Simulation summary

orthorhombic Pb2SeTe [Pmc21], (110) slab, 9.6 Å thick layer
functional: DFT (PBEsol)
mean nearest-neighbour distance: 2.971 Å
slab thickness between the outermost nuclei: 6.420 Å
smallest interatomic separation: 2.860 Å

orthorhombic niobium oxide (Nb2O5) [Pmmn], (010) slab, 6.4 Å thick layer
functional: r2SCAN meta-GGA
mean nearest-neighbour distance: 1.866 Å
slab thickness between the outermost nuclei: 4.596 Å
smallest interatomic separation: 1.810 Å

monoclinic iron tantalum oxide (FeTaO4) [P21/c], (001) slab, 7.6 Å thick layer
functional: r2SCAN meta-GGA
remark: not the ground state
mean nearest-neighbour distance: 1.918 Å
slab thickness between the outermost nuclei: 6.660 Å
smallest interatomic separation: 1.858 Å

hafnium oxide (HfO2), (100)-cut slab, roughly 7 angstroms thick
functional: DFT (PBEsol)
remark: doubtful
mean nearest-neighbour distance: 2.013 Å

hexagonal Zr-Ti compound ZrTi2 [P-6m2], (11-20) slab, 11.7 Å thick layer
functional: r2SCAN meta-GGA
mean nearest-neighbour distance: 2.770 Å
slab thickness between the outermost nuclei: 9.638 Å
smallest interatomic separation: 2.637 Å

MoReS4 [Pmma], sheet, 1 layer
functional: PBE+D3(BJ)
mean nearest-neighbour distance: 2.389 Å
thickness between the outermost atoms: 3.310 Å
cell parameter a: 3.097 Å
unit-cell parameter b: 5.488 Å

orthorhombic W-Mo compound W3Mo [Immm], (010) slab, 8.9 Å thick layer
functional: DFT (PBEsol)
mean nearest-neighbour distance: 2.665 Å
slab thickness between the outermost nuclei: 6.549 Å
smallest interatomic separation: 2.657 Å

rock-salt OY, (001) slab, 9.6 Å thick layer
functional: DFT (PBE)
mean nearest-neighbour distance: 2.321 Å
slab thickness between the outermost nuclei: 7.318 Å
smallest interatomic separation: 2.226 Å

tetragonal rubidium lithium sulfide (RbLiS) [P4/nmm], (100) slab, 8.7 Å thick layer
functional: DFT (PBEsol)
mean nearest-neighbour distance: 2.665 Å
slab thickness between the outermost nuclei: 6.912 Å
smallest interatomic separation: 2.390 Å

hexagonal hafnium nitride (HfN) [P63mc], (11-20) slab, 5.2 Å thick layer
functional: DFT (PBEsol)
mean nearest-neighbour distance: 2.033 Å
slab thickness between the outermost nuclei: 3.538 Å
smallest interatomic separation: 2.022 Å

BAlN2 [Pmn21], (010) surface, 20.2 Å film
functional: DFT (PBEsol)
mean nearest-neighbour distance: 1.637 Å
slab thickness between the outermost nuclei: 19.19 Å
smallest interatomic separation: 1.535 Å

tetragonal Pb2SSe [P4/mmm], (110) slab, 6.0 Å thick layer
functional: r2SCAN meta-GGA
mean nearest-neighbour distance: 2.716 Å
slab thickness between the outermost nuclei: 2.948 Å
smallest interatomic separation: 2.654 Å